DFT results

HfTa2Co4Ge2Si2 (Immm) by HSE12s (remark: doubtful: it includes the strain energy of another functional's geometry) → mixing energy relative to Ta3Co4Ge2Si2 and Hf3Co4Ge2Si2 in the Immm structure -5.084 meV/atom